According to PBEsol, CsNaOsO4 [I-4] has a mean electron mass of 3.55 m_e.
According to PBEsol, rhombohedral BaPbSn2O6 [#155] has a mean electron mass of 0.51 m_e.